Computed values

## Sb2Te(0001) [P-3m1]/Ge2Sb2Te5(0001) [P-3m1]
r²SCAN+rVV10 results
shortest nearest-neighbor distance across the interface: 3.57 Å
interface dipole Δ: -0.12 eV

## C2/m Ta2Te3(20-1) on P-31m SrSb2O6(10-12)
r²SCAN+rVV10 results
shortest nearest-neighbor distance across the interface: 3.14 Å
interface dipole Δ: -0.63 eV

## CuAl2(110) [I4/mcm]/SrBi2O4(100) [C2/m]
r²SCAN+rVV10 results
shortest nearest-neighbor distance across the interface: 1.82 Å
interface dipole Δ: 1.74 eV

## V3Ge(100) [Pm-3n]/MgIn2S4(100) [Fd-3m]
r²SCAN+rVV10 results
shortest nearest-neighbor distance across the interface: 2.29 Å
interface dipole Δ: -1.32 eV